Computed values

When PbHg10TcTe4S8 in P1 is calculated with r²SCAN+rVV10, the D_calc is 7.59 g/cm^3, the decomposition energy ΔE_d (compound minus competing phases) is 177 meV per atom and the cohesive energy E_c is 2.28 eV per atom.
When TlCO3 in Cmcm is calculated with DFT (PBEsol), the D_calc is 6.13 g/cm^3, the decomposition energy ΔE_d (compound minus competing phases) is 103 meV per atom and the Fermi-level density of states is 0.29 per eV per atom.
We ran r2SCAN meta-GGA on BeAl2SiO6 in P-1 and found that its D_calc is 3.63 g/cm^3, its decomposition energy ΔE_d (compound minus competing phases) is 45 meV per atom and its cohesive energy E_c is 6.39 eV per atom.
We ran r2SCAN meta-GGA on Be8BCl3F16 in Imm2 and found that its D_calc is 2.06 g/cm^3, its decomposition energy ΔE_d (compound minus competing phases) is 18 meV per atom and its cohesive energy E_c is 5.09 eV per atom.